DFT results

HSE06 hybrid DFT predicts that a Si atom (bonded to 1 H at 1.62 Å, 2 Si at 2.34 Å and 1 Ge at 2.37 Å; bonded to the added H; 4.9 Å into the Si0.75Ge0.25 from the interface) at interstitial H (charge +1; 3.8 Å into the Si0.75Ge0.25 from the interface) in a stack of Si0.75Ge0.25(001)/SiO2 heterostructure with the Si0.75Ge0.25 epitaxially strained to Si (remark: one small model of the interface; the alloy is an ordered stand-in) has a ground-state IAO charge of Si of 0.25 e.

HSE06 hybrid DFT gives a Si atom (bonded to 4 Si at 2.33 to 2.48 Å; 2.6 Å from the defect's centre; 3.6 Å into the Si from the interface) at interstitial H (charge -1; 2.5 Å into the Si from the interface) in a stack of (001)Si/SiO2 structure (model no. 2) (remark: one small model of the interface) a ground-state IAO charge of Si of -0.15 e.